Compound, Space group, Case, Functional, Remark, Result
Mg3ZnS2Se2, R3m, -, r2SCAN+D3(BJ), -, mean atomic volume 23.2 Å^3/atom
SrLa₂SnO₆, "R3̄, rhombohedral", -, r2SCAN+rVV10, -, mean atomic volume 15.4 Å^3/atom
TiRhZn, "C2/c, monoclinic", -, DFT-HSE06, without LO-TO splitting, highest Γ-point phonon frequency 295 cm⁻¹
C6Br4O6Ru2, C2/m, at 1 GPa, HSE06+D3(BJ), without LO-TO splitting, highest Γ-point phonon frequency 2244 cm⁻¹
POFCl₂, "P2₁/c, monoclinic", -, r2SCAN+D3(BJ), without LO-TO splitting, highest Γ-point phonon frequency 1326 cm⁻¹
In₃B₂As₅, "Imm2, orthorhombic", -, PET-OMat-S+D3(BJ) (machine-learned potential), -, elastic Debye temperature θ_D 304.3 K
Zn₄Hg₂Se₄TeS, "Cm, monoclinic", -, DFT-PBEsol, -, lowest zone-centre optic mode frequency (negative when imaginary) 16.63 cm⁻¹
Ta4VC2N3, P3m1, -, SevenNet-0 (machine-learned potential), -, Hill shear modulus 82.20 GPa; aggregate Young's modulus Y (VRH) 224.2 GPa; C11 421.9 GPa; C12 175.1 GPa; C13 177.4 GPa; C33 582.1 GPa